First-principles data

At the MACE-MPA-0 (machine-learned potential) level, a (110) slab of PtNiSi in F-43m (3.9 Å film) shows a surface energy σ of 1.50 J m-2. According to rev-vdW-DF2, a sheet of HfZrSe2Te2 in P2/m (1 layer) (remark: doubtful) has a density of states within about 0.2 eV of the Fermi energy of 0.171 states/eV per atom.